Simulation summary

Y2CoCu [Amm2] by r2SCAN => width of the hyperbolic region 0.00 eV, mean imaginary dielectric constant ε₂ due to interband transitions at wavelengths of 800 to 2500 nm 35
orthorhombic Sr3Pd3Al8 [Immm] by r2SCAN => width of the hyperbolic region 0.00 eV, mean imaginary dielectric constant ε₂ due to interband transitions at wavelengths of 800 to 2500 nm 32
Nb12In3Ga [Pmmm] by r2SCAN => width of the hyperbolic region 0.00 eV, mean imaginary dielectric constant ε₂ due to interband transitions at wavelengths of 800 to 2500 nm 46
CaZnAl2 [Cmcm] by r2SCAN => width of the hyperbolic region 0.00 eV, mean imaginary dielectric constant ε₂ due to interband transitions at wavelengths of 800 to 2500 nm 34
orthorhombic TiNb11 [Cmmm] by r2SCAN => width of the hyperbolic region 0.00 eV, mean imaginary dielectric constant ε₂ due to interband transitions at wavelengths of 800 to 2500 nm 27
tetragonal Y3Rh5Ga2 [P4/mbm] by r2SCAN => width of the hyperbolic region 0.00 eV, mean imaginary dielectric constant ε₂ due to interband transitions at wavelengths of 800 to 2500 nm 33
tetragonal Mg3Pd4Zn4 [I4/mmm] by r2SCAN => width of the hyperbolic region 0.00 eV, mean imaginary dielectric constant ε₂ due to interband transitions at wavelengths of 800 to 2500 nm 34
Hf2NiN [Cmcm] by r2SCAN => width of the hyperbolic region 0.00 eV, mean imaginary dielectric constant ε₂ due to interband transitions at wavelengths of 800 to 2500 nm 31
rhombohedral Ba2Ag12Al5 [R-3m] by r2SCAN => width of the hyperbolic region 0.00 eV, mean imaginary dielectric constant ε₂ due to interband transitions at wavelengths of 800 to 2500 nm 56
rhombohedral YCo2Cu [R3m] by r2SCAN => width of the hyperbolic region 0.00 eV, mean imaginary dielectric constant ε₂ due to interband transitions at wavelengths of 800 to 2500 nm 33
tetragonal Ca2Au3Zn4In [P-4m2] by r2SCAN => width of the hyperbolic region 0.00 eV, mean imaginary dielectric constant ε₂ due to interband transitions at wavelengths of 800 to 2500 nm 37
hexagonal BaPtZn [P6_3/mmc] by r2SCAN => width of the hyperbolic region 0.00 eV, mean imaginary dielectric constant ε₂ due to interband transitions at wavelengths of 800 to 2500 nm 22